First-principles data

[HSE06 on r2SCAN+rVV10 geometries] Y-for-Hf substitution at a (011)-plane 90° domain wall with head-to-tail polarization in the Pca2_1 phase of Hf0.5Zr0.5O2, a twin that exchanges b and c, by the operation (a,c,b), cations ordered in planes that alternate along a, charge -1, defect at (0, 0, 0) of the non-polar parent's cell, one defect per 75 Å² of wall, wall moving with oxygen staying in its cation tetrahedron (remark: not checked against measurements): pristine-wall migration barrier for the same area of wall = 0.041 eV
[PBE0-D3(BJ)] the gas-phase reaction In(tfac)3 → In(tfac)2 + tfac, tfac: trifluoroacetylacetonato (remark: not checked against measurements): bond-breaking enthalpy at 298 K = 364.3 kJ mol⁻¹, entropy of reaction at 298 K and 1 bar = 219 J/(mol K)